crystal & theory & adatom–C bond length (shortest) at the most stable site [angstrom] & adatom height at the lowest-energy site, relative to the outermost atom of the clean surface [angstrom] & Bader charge at the lowest-energy site [e] & absolute Hirshfeld spin moment of the adatom at its most stable site [μ_B] \\
\hline
single V adatom on clean TaC(100) & r2SCAN+rVV10 & 1.93 & 1.86 & 0.46 & 2.84 \\